DFT results

The O–Mg complex (O(N)–Mg(Si)) in β-N4Si3 [No. 176] (charge +1, spin 1, on the N site with 3 Si at a mean 1.74 Å, about C1 symmetry, nucleus: N with 2 Si at 1.74 Å and 1 Mg at 1.97 Å, with the most spin) was studied in PBEsol on HSE06 geometries, where its ¹⁴N isotropic hyperfine coupling constant equals 6.84 MHz, its ¹⁴N dipolar HFCC A_dip (A∥ = A_iso + 2A_dip) equals 12.9 MHz, its CQ(¹⁴N) equals 3.22 MHz and its atomic spin population (Voronoi partitioning) equals 0.542 electrons.